DFT results

Crystal, Method, Remark, Result
Ga9Ge7Te84 glass, r2SCAN, a learned potential made the glass, low-frequency dielectric constant 30.0
Sb21Se56Te23 glass, r2SCAN+rVV10, a learned potential made the glass, density (d) 5.209 g/cc; Young modulus 18.6 GPa; average bond distance 2.631 Å; energy of formation from the elements -0.0444 eV per atom
"a-SiAlMgSrOxNy (Si:Al:Mg:Sr = 42:23:23:12, O:N = 56:44)", r2SCAN, a learned potential made the glass, low-frequency dielectric constant 9.33
71HfO2-29Nb2O5 glass (mol%), r2SCAN+rVV10, a learned potential made the glass, density (d) 6.983 g/cc; Young modulus 119 GPa; ⟨CN_cation⟩ 6.19; average bond distance 2.056 Å; energy of formation from the elements -3.30 eV per atom
27.5La2O3-55.1SiO2-17.4Y2O3 glass (mol%), a learned potential, -, mass per unit volume 4.763 g/cc; total atomic number density 68.99 atoms/nm³; ⟨CN_cation⟩ 5.912
amorphous Hf59Sc41 oxide, r2SCAN with HSE06's shift, a learned potential made the glass, calculated optical band gap E_g from the Tauc plot 5.35 eV; optical constant n at 633 nm 2.101
76.5HfO2-13.6La2O3-9.9Y2O3 glass (mol%), r2SCAN+rVV10, a learned potential made the glass, density (d) 7.989 g/cc; Young modulus 121 GPa; ⟨CN_cation⟩ 6.54; average bond distance 2.236 Å; energy of formation from the elements -3.77 eV per atom
33.1Ga2O3-52.9ZnO-14In2O3 glass (mol%), r2SCAN+rVV10, a learned potential made the glass, density (d) 5.772 g/cc; Young modulus 106 GPa; ⟨CN_cation⟩ 4.65; average bond distance 1.985 Å; energy of formation from the elements -1.81 eV per atom
amorphous Zn57Al18Si18Sn7 oxide, r2SCAN+rVV10, a learned potential made the glass, density (d) 4.606 g/cc; Young modulus 109 GPa; ⟨CN_cation⟩ 4.37; average bond distance 1.904 Å; energy of formation from the elements -2.22 eV per atom
Si0.74Y0.15Ca0.11O0.761N0.703 glass, r2SCAN, a learned potential made the glass, low-frequency dielectric constant 9.44
50ZnO-25HfO2-25MgO glass (mol%), r2SCAN, a learned potential made the glass, low-frequency dielectric constant 14.1
61.4B2O3-14Y2O3-24.6SiO2 glass (mol%), r2SCAN+rVV10, a learned potential made the glass, density (d) 2.751 g/cc; Young modulus 57.2 GPa; ⟨CN_cation⟩ 3.85; average bond distance 1.697 Å; energy of formation from the elements -2.82 eV per atom